Calculated properties

Compound & Space group & Case & Theory & Density of states within about 0.2 eV of the Fermi energy [states/eV per atom] \\
\hline
tetragonal Ti$_2$LiSb$_3$ & #115 & lattice parameters set to Ti$_2$ZnSb$_3$ values & LAK & 0.620 \\